First-principles data

At the DD-RSH-CAM level, tetragonal AlBN2 (P-4m2, tetragonal) shows a calculated smallest direct gap of 5.305 eV.

According to DFT-HSE06, trigonal InGa5Sb6 (P3m1, trigonal) has a calculated smallest direct gap of 0.396 eV.

At the mBJ level, cubic LiLuNiSn (F-43m, cubic) (-2% biaxial strain in the (001) plane) shows a calculated smallest direct gap of 0.841 eV.

At the DD-RSH-CAM level, trigonal Sr3Ga3Ge2SbO14 (P321, trigonal) (+3% biaxial strain in the (0001) plane, other dimensions held) shows a calculated smallest direct gap of 6.928 eV.